Computed values

Crystal  Space group  Theory  Result
InSnF6  R-3  r²SCAN  transport spin polarization (negative if minority spins dominate) 0.00 %; lowest plasma frequency ω_p along any direction 2.58 eV; largest principal plasma frequency 2.83 eV; ρλ 33.5 10⁻¹⁶ Ω m²; ρ_0λ along the optimal transport axis 30.4 10⁻¹⁶ Ω m²; highest ρλ among the transport axes 35.3 10⁻¹⁶ Ω m²
In3SbTe2  Immm  r²SCAN  transport spin polarization (negative if minority spins dominate) 0.00 %; lowest plasma frequency ω_p along any direction 5.26 eV; largest principal plasma frequency 6.17 eV; ρλ 17.9 10⁻¹⁶ Ω m²; ρ_0λ along the optimal transport axis 15.0 10⁻¹⁶ Ω m²; highest ρλ among the transport axes 20.7 10⁻¹⁶ Ω m²
Ta4Be2C5  P-3m1  r²SCAN  transport spin polarization (negative if minority spins dominate) 0.00 %; lowest plasma frequency ω_p along any direction 1.80 eV; largest principal plasma frequency 5.59 eV; ρλ 15.3 10⁻¹⁶ Ω m²; ρ_0λ along the optimal transport axis 11.0 10⁻¹⁶ Ω m²; highest ρλ among the transport axes 66.0 10⁻¹⁶ Ω m²
CaInSe2  Fd-3m  r2SCAN+rVV10  transport spin polarization (negative if minority spins dominate) -38 %; v_F (rms) 2.85 10⁵ m/s; lowest plasma frequency ω_p along any direction 2.01 eV; ρλ 38.6 10⁻¹⁶ Ω m²; ρ_0λ along the optimal transport axis 38.6 10⁻¹⁶ Ω m²; highest ρλ among the transport axes 38.6 10⁻¹⁶ Ω m²
TiCu3Al  Cmcm  r²SCAN  transport spin polarization (negative if minority spins dominate) 0.00 %; lowest plasma frequency ω_p along any direction 3.64 eV; largest principal plasma frequency 4.31 eV; ρλ 14.4 10⁻¹⁶ Ω m²; ρ_0λ along the optimal transport axis 12.8 10⁻¹⁶ Ω m²; highest ρλ among the transport axes 16.6 10⁻¹⁶ Ω m²
Zn3Al  P4/mmm  r²SCAN  transport spin polarization (negative if minority spins dominate) 0.00 %; lowest plasma frequency ω_p along any direction 11.05 eV; largest principal plasma frequency 11.43 eV; ρλ 6.2 10⁻¹⁶ Ω m²; ρ_0λ along the optimal transport axis 6.2 10⁻¹⁶ Ω m²; highest ρλ among the transport axes 6.4 10⁻¹⁶ Ω m²
Ge3Te4  R-3m  r²SCAN  transport spin polarization (negative if minority spins dominate) 0.00 %; lowest plasma frequency ω_p along any direction 3.96 eV; largest principal plasma frequency 4.41 eV; ρλ 16.6 10⁻¹⁶ Ω m²; ρ_0λ along the optimal transport axis 16.5 10⁻¹⁶ Ω m²; highest ρλ among the transport axes 16.9 10⁻¹⁶ Ω m²
CsHf4Zr6As8Te4  P2/m  r²SCAN  transport spin polarization (negative if minority spins dominate) 0.00 %; largest principal plasma frequency 3.70 eV; ρλ 28.9 10⁻¹⁶ Ω m²; ρ_0λ along the optimal transport axis 19.1 10⁻¹⁶ Ω m²; v_F (rms) 5.02 10⁵ m/s; intraband plasma frequency for a-axis polarisation 3.68 eV
C15 ZrMo2  Fd-3m  r²SCAN  transport spin polarization (negative if minority spins dominate) 0.00 %; lowest plasma frequency ω_p along any direction 5.09 eV; largest principal plasma frequency 5.09 eV; ρλ 12.0 10⁻¹⁶ Ω m²; ρ_0λ along the optimal transport axis 12.0 10⁻¹⁶ Ω m²; highest ρλ among the transport axes 12.0 10⁻¹⁶ Ω m²
InSb-IV  Cmcm  r2SCAN+rVV10  transport spin polarization (negative if minority spins dominate) 0.00 %; v_F (rms) 11.00 10⁵ m/s; lowest plasma frequency ω_p along any direction 3.55 eV; ρλ 15.7 10⁻¹⁶ Ω m²; ρ_0λ along the optimal transport axis 10.8 10⁻¹⁶ Ω m²; highest ρλ among the transport axes 46.2 10⁻¹⁶ Ω m²
β-MoGe2  -  r²SCAN  transport spin polarization (negative if minority spins dominate) 0.00 %; lowest plasma frequency ω_p along any direction 2.01 eV; largest principal plasma frequency 2.57 eV; ρλ 55.6 10⁻¹⁶ Ω m²; ρ_0λ along the optimal transport axis 43.3 10⁻¹⁶ Ω m²; highest ρλ among the transport axes 64.7 10⁻¹⁶ Ω m²
Rb4Bi4O11F  I4/mmm  r2SCAN+rVV10  transport spin polarization (negative if minority spins dominate) 0.00 %; v_F (rms) 10.20 10⁵ m/s; lowest plasma frequency ω_p along any direction 2.79 eV; ρλ 56.7 10⁻¹⁶ Ω m²; ρ_0λ along the optimal transport axis 54.0 10⁻¹⁶ Ω m²; highest ρλ among the transport axes 63.0 10⁻¹⁶ Ω m²
SrAuHg4  P-6  r²SCAN  transport spin polarization (negative if minority spins dominate) 0.00 %; lowest plasma frequency ω_p along any direction 3.34 eV; largest principal plasma frequency 4.03 eV; ρλ 21.7 10⁻¹⁶ Ω m²; ρ_0λ along the optimal transport axis 18.5 10⁻¹⁶ Ω m²; highest ρλ among the transport axes 23.7 10⁻¹⁶ Ω m²
Ta4O7F5  C2/m  r²SCAN  transport spin polarization (negative if minority spins dominate) 0.00 %; lowest plasma frequency ω_p along any direction 2.31 eV; largest principal plasma frequency 2.96 eV; ρλ 29.6 10⁻¹⁶ Ω m²; ρ_0λ along the optimal transport axis 25.1 10⁻¹⁶ Ω m²; highest ρλ among the transport axes 35.7 10⁻¹⁶ Ω m²
Ta5CuGe2  I4/mcm  r²SCAN  transport spin polarization (negative if minority spins dominate) 0.00 %; lowest plasma frequency ω_p along any direction 3.00 eV; largest principal plasma frequency 3.36 eV; ρλ 17.0 10⁻¹⁶ Ω m²; ρ_0λ along the optimal transport axis 15.8 10⁻¹⁶ Ω m²; highest ρλ among the transport axes 20.2 10⁻¹⁶ Ω m²
ZnTe  Cmcm  r2SCAN+rVV10  transport spin polarization (negative if minority spins dominate) 0.00 %; v_F (rms) 7.23 10⁵ m/s; lowest plasma frequency ω_p along any direction 2.65 eV; ρλ 25.0 10⁻¹⁶ Ω m²; ρ_0λ along the optimal transport axis 18.9 10⁻¹⁶ Ω m²; highest ρλ among the transport axes 55.5 10⁻¹⁶ Ω m²
CsHgZnF6  P42/mmc  r²SCAN  transport spin polarization (negative if minority spins dominate) 0.00 %; lowest plasma frequency ω_p along any direction 2.51 eV; largest principal plasma frequency 2.65 eV; ρλ 27.1 10⁻¹⁶ Ω m²; ρ_0λ along the optimal transport axis 26.5 10⁻¹⁶ Ω m²; highest ρλ among the transport axes 28.5 10⁻¹⁶ Ω m²
ThB4  P4/mbm  r²SCAN  transport spin polarization (negative if minority spins dominate) 0.00 %; lowest plasma frequency ω_p along any direction 4.09 eV; largest principal plasma frequency 6.14 eV; ρλ 14.7 10⁻¹⁶ Ω m²; ρ_0λ along the optimal transport axis 9.6 10⁻¹⁶ Ω m²; highest ρλ among the transport axes 19.9 10⁻¹⁶ Ω m²
Sb5Se8  F-43m  r2SCAN+rVV10  transport spin polarization (negative if minority spins dominate) 0.00 %; v_F (rms) 1.82 10⁵ m/s; lowest plasma frequency ω_p along any direction 1.12 eV; ρλ 74.0 10⁻¹⁶ Ω m²; ρ_0λ along the optimal transport axis 74.0 10⁻¹⁶ Ω m²; highest ρλ among the transport axes 74.0 10⁻¹⁶ Ω m²
BaFe4P12  Im-3  r²SCAN  transport spin polarization (negative if minority spins dominate) 6 %; lowest plasma frequency ω_p along any direction 1.36 eV; largest principal plasma frequency 1.36 eV; ρλ 60.1 10⁻¹⁶ Ω m²; ρ_0λ along the optimal transport axis 60.1 10⁻¹⁶ Ω m²; highest ρλ among the transport axes 60.1 10⁻¹⁶ Ω m²
KBaSr2Sc2W2O12  P-4m2  r2SCAN+rVV10  transport spin polarization (negative if minority spins dominate) 0.00 %; v_F (rms) 3.70 10⁵ m/s; lowest plasma frequency ω_p along any direction 2.43 eV; ρλ 30.6 10⁻¹⁶ Ω m²; ρ_0λ along the optimal transport axis 30.2 10⁻¹⁶ Ω m²; highest ρλ among the transport axes 30.7 10⁻¹⁶ Ω m²
In2BiSe  I41/amd  r2SCAN+rVV10  transport spin polarization (negative if minority spins dominate) 0.00 %; v_F (rms) 9.58 10⁵ m/s; lowest plasma frequency ω_p along any direction 4.72 eV; ρλ 19.6 10⁻¹⁶ Ω m²; ρ_0λ along the optimal transport axis 18.0 10⁻¹⁶ Ω m²; highest ρλ among the transport axes 23.9 10⁻¹⁶ Ω m²
Cu2BN  R3m  r²SCAN  transport spin polarization (negative if minority spins dominate) 0.00 %; lowest plasma frequency ω_p along any direction 1.57 eV; largest principal plasma frequency 6.62 eV; ρλ 15.0 10⁻¹⁶ Ω m²; ρ_0λ along the optimal transport axis 10.4 10⁻¹⁶ Ω m²; highest ρλ among the transport axes 132.1 10⁻¹⁶ Ω m²
HfZrN2  P4/mmm  r²SCAN  transport spin polarization (negative if minority spins dominate) 0.00 %; lowest plasma frequency ω_p along any direction 8.96 eV; largest principal plasma frequency 9.06 eV; ρλ 6.7 10⁻¹⁶ Ω m²; ρ_0λ along the optimal transport axis 6.6 10⁻¹⁶ Ω m²; highest ρλ among the transport axes 6.7 10⁻¹⁶ Ω m²
Na7CN2  P4/mmm  r²SCAN  transport spin polarization (negative if minority spins dominate) 0.00 %; lowest plasma frequency ω_p along any direction 1.15 eV; largest principal plasma frequency 4.65 eV; ρλ 26.6 10⁻¹⁶ Ω m²; ρ_0λ along the optimal transport axis 18.4 10⁻¹⁶ Ω m²; highest ρλ among the transport axes 224.7 10⁻¹⁶ Ω m²
Hf2CN  R-3m  r²SCAN  transport spin polarization (negative if minority spins dominate) 0.00 %; lowest plasma frequency ω_p along any direction 6.65 eV; largest principal plasma frequency 6.97 eV; ρλ 10.7 10⁻¹⁶ Ω m²; ρ_0λ along the optimal transport axis 10.4 10⁻¹⁶ Ω m²; highest ρλ among the transport axes 11.1 10⁻¹⁶ Ω m²
Au5Si3  C2  r²SCAN  transport spin polarization (negative if minority spins dominate) 0.00 %; lowest plasma frequency ω_p along any direction 1.75 eV; largest principal plasma frequency 3.45 eV; ρλ 32.1 10⁻¹⁶ Ω m²; ρ_0λ along the optimal transport axis 20.8 10⁻¹⁶ Ω m²; highest ρλ among the transport axes 69.8 10⁻¹⁶ Ω m²
Sc3V5N  P4/mmm  r²SCAN  transport spin polarization (negative if minority spins dominate) 0.00 %; lowest plasma frequency ω_p along any direction 1.46 eV; largest principal plasma frequency 2.40 eV; ρλ 22.1 10⁻¹⁶ Ω m²; ρ_0λ along the optimal transport axis 17.7 10⁻¹⁶ Ω m²; highest ρλ among the transport axes 43.3 10⁻¹⁶ Ω m²
PbTaS3  Pnma  r²SCAN  transport spin polarization (negative if minority spins dominate) 0.00 %; lowest plasma frequency ω_p along any direction 0.64 eV; largest principal plasma frequency 3.56 eV; ρλ 37.6 10⁻¹⁶ Ω m²; ρ_0λ along the optimal transport axis 14.2 10⁻¹⁶ Ω m²; highest ρλ among the transport axes 266.6 10⁻¹⁶ Ω m²
Cu3Zn2Ga  P2/c  r²SCAN  transport spin polarization (negative if minority spins dominate) 0.00 %; lowest plasma frequency ω_p along any direction 7.99 eV; largest principal plasma frequency 8.31 eV; ρλ 8.8 10⁻¹⁶ Ω m²; ρ_0λ along the optimal transport axis 8.4 10⁻¹⁶ Ω m²; highest ρλ among the transport axes 9.4 10⁻¹⁶ Ω m²
HfBi  P4/nmm  r2SCAN+D4  transport spin polarization (negative if minority spins dominate) 0.00 %; v_F (rms) 6.04 10⁵ m/s; intraband plasma frequency for a-axis polarisation 4.87 eV; plasma energy along the b direction 4.87 eV; Drude plasma frequency for E ∥ c 3.31 eV; lowest plasma frequency ω_p along any direction 3.31 eV
Bi2Sb  Pmma  r2SCAN+rVV10  transport spin polarization (negative if minority spins dominate) 0.00 %; v_F (rms) 12.47 10⁵ m/s; lowest plasma frequency ω_p along any direction 2.89 eV; ρλ 18.8 10⁻¹⁶ Ω m²; ρ_0λ along the optimal transport axis 8.2 10⁻¹⁶ Ω m²; highest ρλ among the transport axes 55.7 10⁻¹⁶ Ω m²